Within optB86b-vdW, SnBa2CsS4Cl in P21/c is found to have a calculated minimum direct band gap of 2.54 eV. columbite-(Mn) (Nb2MnO6) was studied in HSE06+D3 (remark: D3 may have made this false), where its calculated minimum direct band gap equals 3.74 eV.